Computed values

Formula & Case & Method & Remark & ¹⁷O quadrupole coupling constant (C_Q) [MHz] \\
\hline
In-Ga-Zn oxide (amorphous, 3:2:1 metal atomic ratio) & O atom (bonded to 1 In, 1 Ga and 1 Zn; 3.22 Å from the defect) at interstitial H (charge -1; as a hydroxyl; nearest metals Ga at 2.4 Å, In at 2.7 Å, Ga at 2.8 Å, Ga at 3.0 Å and Ga at 3.0 Å) & LAK on r2SCAN geometries & such values missed their lab check; a learned potential made the glass; metals trap two of the electrons, and in HSE06 such forms are almost never as stable as charge +1 & 4.61 \\
In-Ga-Zn oxide (amorphous, 3:1:1 metal atomic ratio) & O atom (bonded to 2 In and 2 Zn at 1.99 to 2.18 Å), defect-free, quenched sample 6 & HSE06 on r2SCAN geometries & such values missed their lab check; a learned potential made the glass & -2.10 \\